Simulation summary

Compound & Symmetry & System & Method & Remark & Result \\
\hline
tetragonal Ba4SnF10 & I4/m, No. 87 & - & GAM & doubtful: it includes the strain energy of another functional's geometry & formation energy -3.58 eV per atom \\
cubic TiIrCoSi (110) & F-43m, No. 216 & slab thickness = 10.4 Å & r²SCAN & not the ground state & work function 4.51 eV \\
orthorhombic Tl4InI5 (010) & Immm, No. 71 & slab thickness = 3.4 Å & PET-OMAD-S (machine-learned potential) & - & surface energy 0.13 J/m² \\
CoPt6Ni5 & Cmmm & (010) surface, 5.7 Å film & r²SCAN & - & magnetic moment 0.80 μB per atom \\